r²SCAN+rVV10 gives the band of the Si-Cl stretch of Cl bonded to Si (mixed with the symmetric Mo-Si stretch of Si bonded to Cl and three Mo; one mode per cell) at the reacting site after the step SiH2Cl2 → SiH2Cl* + Cl* on adsorbate-free Mo(110) (supercell cross-section 1.1 nm²) (remark: the product may have lower forms) a mean length of the stretching bonds of 2.054 Å, a Cartesian force constant between the bond's two atoms (along the bond) of 14.8 eV/Å² and a share of the named motion in the band of 76 %.

rev-vdW-DF2 gives the band of the Si-O stretch of OH bonded to Si (mixed with the motion of the slab's own bonds; the higher in wavenumber of 2 such; one mode per cell) at the reacting site after the step O-H* + SiMe3(NMe2) → O-SiMe3* + HNMe2 on α-quartz SiO<sub>2</sub>(0001) with 9.7 geminal silanols per nm² (supercell cross-section 1.4 nm²) (remark: not checked against measurements; the product may have lower forms) an infrared intensity (per cell, field normal to the surface) of 34 km/mol.

r²SCAN+rVV10 predicts that the reaction O(surface) + 2 HF(g) → 2 F(surface) + H2O(g) on initially clean α-MoO<sub>3</sub>(010) after 1:2 replacement of oxygen by fluorine (3.1 O nm⁻² replaced) (1.29 nm^2 surface supercell) (remark: not checked against measurements; the slab may be too thin) has a mean reaction energy (from 1.5 per nm² up to this coverage) of -0.58 eV.

ωB97M-V/C-PCM//B3LYP-D4 gives the aqueous cleavage of the In-O bond of In(OH)2(H2O)-OIn(OH)2(H2O) (a cluster model of In2O3) by two HF (3 further explicit waters, etchant at 1 mol/L, its parts already together, a path on which the metal first binds the new group) (remark: this method missed its lab check; includes the metal's uptake of water; the metal may hold too few waters; forms with a further bridge, which can be much lower, were left out) a Gibbs energy of the reactant complex relative to the separated reactants (25 °C) of -115.6 kJ/mol, a Gibbs energy of the first transition state relative to the separated reactants (In-F forms, 25 °C) of -102.1 kJ/mol, a Gibbs energy of the first intermediate relative to the separated reactants (with the bond whole and a new group other than water on the metal, 25 °C) of -145.3 kJ/mol, a Gibbs energy of the second transition state relative to the separated reactants (In-F forms, 25 °C) of -102.9 kJ/mol, a Gibbs energy of the second intermediate relative to the separated reactants (with the bond whole and a new group other than water on the metal, 25 °C) of -152.2 kJ/mol and a Gibbs energy of the third transition state relative to the separated reactants (In-O breaks, 25 °C) of -103.8 kJ/mol.

GGA-PBEsol predicts that the band of the bend of NH bonded to two Si (the higher in wavenumber of 2 such; 2 modes per cell) at the reacting site before the step N-H* + MoCl5 → N-MoCl4* + HCl on β-Si<sub>3</sub>N<sub>4</sub>(0001) covered with NH<sub>2</sub> (6.0 nm⁻²) and NH (6.0 nm⁻²) (supercell cross-section 1.5 nm²) (remark: not checked against measurements) has an infrared intensity (per cell, field normal to the surface) of 21 km/mol.

r²SCAN+rVV10 gives Ca/Hf co-substituted Al<sub>0.67</sub>Sc<sub>0.33</sub>N in the layered hexagonal phase, kept flat, with cation-site fractions of 8.33% and 8.33%, respectively (fully relaxed Al<sub>24</sub>Sc<sub>16</sub>Hf<sub>4</sub>Ca<sub>4</sub>N<sub>48</sub> supercell, one special quasi-random structure) (remark: not checked against measurements) a lattice constant a of 3.522 Å and a lattice constant c of 4.400 Å.

harmonic transition-state theory on optB88-vdW//rev-vdW-DF2 gives the reaction Ni(Me-amd)* → Ni* + Me-amd* on Al-terminated Ni2Al3(10-11) (Me-amd: N,N'-dimethylacetamidinate) (remark: the same calculation in rev-vdW-DF2 missed its lab check on barriers) a log10 of the forward rate constant in s⁻¹ (200 °C) of 6.6, a log10 of the forward rate constant in s⁻¹ (300 °C) of 7.7, a log10 of the forward rate constant in s⁻¹ (400 °C) of 8.4 and a log10 of the backward rate constant in s⁻¹ (300 °C, per site at unit coverages) of 5.2.

DD-r²SCAN predicts that Va<sub>Y</sub> in bixbyite Y<sub>2</sub>O<sub>3</sub> (Y site surrounded by 6 O atoms averaging 2.28 Å away, m<sub>tot</sub>(q = +2) = 3 μB, m<sub>tot</sub>(q = +1) = 2 μB) (remark: the spin is unsure; the host also self-traps holes; such barriers missed their lab check, and real ones can be far lower) has a Marcus capture barrier (hole capture at charge +1) of 0.00 eV.

HSE06 predicts that a vacancy of Ga next to interstitial H in zinc-blende GaAs (space group F-43m) (in its lowest form at each charge) has a change in formation energy at a hydrostatic volume change of -1.5% (charge -1, Fermi level at the valence band top) of -50 meV, a change in formation energy at a hydrostatic volume change of +1.5% (charge -1, Fermi level at the valence band top) of 32 meV, a change in formation energy at -2% biaxial strain in the (001) plane in the most favourable orientation (charge -1, Fermi level at the valence band top) of -260 meV, a change in formation energy at +2% biaxial strain in the (001) plane in the most favourable orientation (charge -1, Fermi level at the valence band top) of -151 meV, a change in formation energy at -1% strain under uniaxial stress along [110] in the most favourable orientation (charge -1, Fermi level at the valence band top) of -107 meV and a change in formation energy at +1% strain under uniaxial stress along [110] in the most favourable orientation (charge -1, Fermi level at the valence band top) of -47 meV.

PBE0-D3(BJ)//ωB97X-D3(BJ) gives the gas-phase dissociative ionization e⁻ + B(NH2)(NHtBu)2 → B(NH2)(NHtBu)⁺ + NHtBu + 2 e⁻ (remark: not checked against measurements) a thermochemical threshold energy at 0 K of 10.08 eV.

TASK on r²SCAN geometries predicts that ZnO:As (P6_3mc, N_As = 5.9×10²⁰ cm⁻³, substitutional on 1.39% of the Zn sublattice) (periodic array of neutral dopants, undoped r2SCAN lattice, site symmetry m, no SOC) (remark: the same calculation in HSE06 missed its lab check; another form is close in energy, and other methods may prefer it) has a rise of the absorption edge (undoped host with as many electrons in rigid bands) of 0.882 eV, an optical effective mass (undoped host with as many electrons in rigid bands) of 0.398 m_e and a unscreened plasma energy (undoped host with as many electrons in rigid bands) of 1.43 eV.

r²SCAN+rVV10 predicts that a (111) SrZrO<sub>3</sub>/BaZrO<sub>3</sub> perovskite SL (3 cation planes alternating with 1, at zero stress, P21 space group, pseudo-cubic axes ordered a ≤ b ≤ c) (remark: not checked against measurements) has a lattice constant a of 4.116 Å, a lattice constant b of 4.129 Å, a lattice constant c of 4.129 Å, a volume per formula unit of 70.18 Å³, a mean bond angle at the anions that join octahedra of 159.2 degrees and a largest deviation of a cell angle from 90° of 0.1 degrees.

PBE0-D3(BJ) on r²SCAN+rVV10 geometries gives the reaction Sc-O + HF → Sc-F + H-O of one molecule with one Sc-O bond in amorphous Sc2O3 (at one 2.06 Å bond picked for a low transition state, with the attacked Sc bonded to 6 O, and the leaving O to 4 Sc at angles of 98°, 103° and 145° to the bond) (remark: the same calculation in r2SCAN+rVV10 missed its lab check on reaction energies; a learned potential made the glass; other bonds change too; the search is unsure in glasses with a metal; the molecule falls apart with no barrier; the attacked bond doesn't fully break) a reaction energy (from the free gas and the empty glass, negative if favourable) of -1.70 eV.

r²SCAN gives a Zn atom (bonded to 4 O; 3.96 Å from the defect) at an O vacancy (charge 0; the missing O was bonded to 2 Ga and 2 Zn; nearest metals Ga at 1.2 Å, Ga at 1.6 Å, Zn at 2.4 Å, Zn at 2.4 Å and Zn at 3.4 Å) in amorphous gallium zinc oxide with an atomic Ga:Zn ratio of 1:1 (remark: such values missed their lab check; a learned potential made the glass) a quadrupole coupling C_Q of ⁶⁷Zn of 28.9 MHz and a field-gradient asymmetry η of 0.69.

PBEsol on HSE06 geometries gives the F<sub>i</sub>–Cl<sub>O</sub> center in monoclinic ZrO<sub>2</sub> (charge +1, spin 1/2, on the O site with 3 Zr at a mean 2.09 Å, about C1 symmetry, nucleus: Zr with 7 O at 2.04 to 2.36 Å and 1 Cl at 2.92 Å, 2.18 Å from the atom with the most spin) (remark: this charge is never the stable one) a quadrupole coupling eQVzz/h of ⁹¹Zr of 23.9 MHz and a net spin on the atom (in its Voronoi cell) of -0.010 electrons.

r²SCAN with a full core hole gives an O atom (neighbours In at 2.00 Å (which has 5 O), In at 2.07 Å (6 O), In at 2.09 Å (5 O)) in reduced-density amorphous InGaZnO<sub>4</sub> (ρ = 4.75 g cm⁻³) (quenched sample no. 5, free of defects, convolved with a 1 eV broadening function, energies calibrated on the observed peak of ZnO) (remark: such values missed their lab check; a learned potential made the glass) an onset of the O K-edge absorption (where the cross-section reaches 0.25 Mb) of 531.63 eV, a centroid of the O K-edge absorption (over 528 to 548 eV) of 538.53 eV, a peak energy of the O K-edge absorption (1st of 3 peaks) of 533.1 eV, a peak energy of the O K-edge absorption (2nd of 3 peaks) of 536.9 eV and a peak energy of the O K-edge absorption (3rd of 3 peaks) of 540.2 eV.